formula	space group	theory	remark	net magnetic moment μ [μB per atom]
Ba<sub>2</sub>La<sub>2</sub>Bi<sub>2</sub>Sb	R-3m, No. 166	r2SCAN+rVV10	the magnetic order is undecided	0.1
MoSiO<sub>5</sub>	P2/c, No. 13	r2SCAN+U+rVV10	-	0.0
VCrC2	R-3m	r2SCAN	-	0.0
Mg4ZrN4	P-1	r2SCAN	-	0.0
NaSiO(OH)<sub>3</sub>	P6<sub>3</sub>, No. 173	r2SCAN+rVV10	-	0.0
YRh3	P63/mmc	r2SCAN	-	0.0
MgZr12Al3	P4/mmm	r2SCAN	-	0.0
Ru<sub>15</sub>IrSi<sub>16</sub>	Fm-3m, No. 225	r2SCAN	-	0.0
1T-GeI<sub>2</sub>	-	r2SCAN+rVV10	-	0.0
MgAl<sub>2</sub>SnN<sub>4</sub>	P-42<sub>1</sub>c, No. 114	r2SCAN	-	0.0
Ga<sub>5</sub>Rh<sub>3</sub>GeO<sub>14</sub>	R3, No. 146	r2SCAN	-	0.0
LiTlHgZnS<sub>4</sub>	I-4, No. 82	r2SCAN	-	0.0
TiNi<sub>12</sub>In<sub>2</sub>Ga<sub>13</sub>	F-43m, No. 216	r2SCAN+rVV10	-	0.0
Co<sub>2</sub>SiP	P2<sub>1</sub>/c, No. 14	r2SCAN	-	0.0
Pm31YbN31S	P-1	HSEsol	4f moments left out; the magnetic order is undecided	0.0
Th<sub>2</sub>Tc<sub>2</sub>CoNiSi<sub>4</sub>	Ibam, No. 72	r2SCAN	-	0.0
ZrFeSi<sub>2</sub>	Pbam, No. 55	r2SCAN	-	0.0
Ge<sub>3</sub>TeSe<sub>2</sub>	P3m1, No. 156	r2SCAN+D4	-	0.0
Ba13B66	P4/mmm	r2SCAN+rVV10	-	0.0
HfTi<sub>2</sub>Fe<sub>6</sub>Si<sub>3</sub>	Immm, No. 71	r2SCAN+rVV10	-	0.0
ordered Na<sub>0.5</sub>Li<sub>0.5</sub>CaLuSiO<sub>4</sub>F<sub>2</sub>	I4<sub>1</sub>/acd, No. 142	PBE0	-	0.0
LiAgF<sub>4</sub>	I-4, No. 82	HSEsol	-	0.0
Pd4Pt4Sn	I4/mmm	r2SCAN	-	0.0
LiSrAlN<sub>2</sub>	P2/m, No. 10	HSEsol	-	0.0